Computed values

When AlB2P2Sb in P3m1 (under 10 GPa pressure) is calculated with GGA-PBE, the relative volume change is -8.038 %.
When CaSnO3 in R3m (under 4 GPa pressure) is calculated with DFT-LDA, the relative volume change is -2.529 %.
When Pt6GeSi2 in P31m (under 8 GPa pressure) is calculated with GGA-PBEsol, the relative volume change is -3.678 %.
When PdTe2 in P-3m1 (at 2 GPa) is calculated with r²SCAN, the relative volume change is -3.476 %.